DFT results

Co3Li2O6 (P-3m1); r²SCAN+U+rVV10; volume: 8.4 Å³ per atom